Simulation summary

monoclinic zirconia [P2$_1$/c], Nb–N complex ($\mathrm{Nb_{Zr}}$–$\mathrm{N_{O}}$), charge +1, spin 1/2, on the O site with 3 Zr at a mean 2.09 Å, about C1 symmetry, nucleus: Zr with 6 O at 2.03 to 2.27 Å and 1 N at 2.25 Å, 2.25 Å from the atom with the most spin
functional: HSE06 hybrid DFT
remark: not checked against measurements; this charge is never the stable one
⁹¹Zr nuclear quadrupole coupling constant (NQCC): -26.7 MHz
nuclear quadrupole coupling asymmetry η: 0.55